When BaLa5Te8 (space group I-4) is calculated with r²SCAN+rVV10, the computed energy gap including spin-orbit interaction is 0.00 eV. When Cr2MnAl (space group Immm) is calculated with DFT (r2SCAN), the magnitude of the Mn quadrupole coupling constant is 17.1 MHz, the highest ν_NQR(Mn) is 4.91 MHz, the principal component of the electric field gradient at the aluminum site is 0.82 ×10²¹ V/m², the (V_xx − V_yy)/V_zz at the Al site is 0.40, the magnitude of the Al quadrupole coupling constant is 2.92 MHz and the highest ν_NQR(Al) is 0.851 MHz. We ran r²SCAN+rVV10 on C5H5BO4 (space group P21/c) and found that its hull distance is 308 meV/atom, its cohesive energy is 5.20 eV atom⁻¹ and its calculated density is 1.66 g cm⁻³. We ran hybrid DFT (HSE06) on RbK2Bi (space group P-6m2) and found that its computed minimum direct band gap is 0.49 eV and its computed energy gap including spin-orbit interaction is 0.00 eV. When TbNi2Ge2 (space group I4/mmm) is calculated with DFT (r2SCAN), the enthalpy of formation is -0.73 eV atom⁻¹. We ran DFT (r2SCAN) on HfVMo (space group Imma) and found that its Drude plasma frequency is 4.08 eV, its Fermi-surface rms average of v_F is 3.07 ×10⁵ m/s, its electrical resistivity times electron MFP is 10.2 ×10⁻¹⁶ Ω m², its minimum plasma energy ħω_p is 3.39 eV, its ω_p,max is 5.12 eV and its product of bulk resistivity and mean free path (ρ_0λ) along the optimal axis is 7.36 ×10⁻¹⁶ Ω m². We ran DFT (r2SCAN) on LaMg3Pd2 (space group P6/mmm) and found that its unscreened Drude plasma energy is 4.33 eV, its minimum unscreened plasma energy over polarizations is 3.46 eV, its lowest bulk plasmon energy is 7.93 eV, its −Re(ε)/Im(ε) at a wavelength of 633 nm is 0.98, its opaque-surface solar absorptance α_sol is 34 % and its fraction of daylight transmitted by a 10-nm-thick film is 45 %. When ordered LiSr0.5Ca0.5Cl3 (space group R3) is calculated with r²SCAN+rVV10 shifted to the HSE06 gap, the long-wavelength refractive index is 1.69, the ion-clamped dielectric constant is 2.86, the refractive index n (λ = 589 nm) is 1.71, the Δn (long-wavelength limit) is 0.011, the refractive-index anisotropy at 589 nm is 0.012 and the Abbe number V_d is 48. When K2BiMoO4(PO4) (space group Ibca) is calculated with DFT (r2SCAN), the minimum P–O interatomic distance is 1.54 Å, the minimum Mo–O interatomic distance is 1.75 Å, the minimum Bi–O interatomic distance is 2.36 Å and the minimum K–O interatomic distance is 2.68 Å. When ZnAl2Te2Se2 (space group P1) is calculated with r²SCAN+rVV10, the hole mass 19° off [1−11] is 0.31 m₀, the m_h* (5° from a) is 1.5 m₀ and the effective mass of holes at 17° to the ac-plane normal is 4.8 m₀. We ran DFT (r2SCAN) on La4Al13 (space group C2/m) and found that its density of electronic states at ε_F is 0.30 per eV per atom. When Rb2Pm2US6 (space group C2/m) is calculated with r²SCAN+rVV10 shifted to the HSE06 gap, the long-wavelength refractive index is 2.05, the ion-clamped dielectric constant is 4.20, the refractive index n (λ = 589 nm) is 2.12, the Δn (long-wavelength limit) is 0.152, the refractive-index anisotropy at 589 nm is 0.183 and the Abbe number V_d is 18.